Calculated properties

* La3Fe4CmO12 (space group Pm): r2SCAN+U net moment 7 μB per formula unit, magnetisation 0.34 T
* Ag3O4P (space group C2/c): r2SCAN gap slope with pressure -19.7 meV/GPa, calculated gap slope with log volume 1.55 eV, hydrostatic bulk modulus 78.8 GPa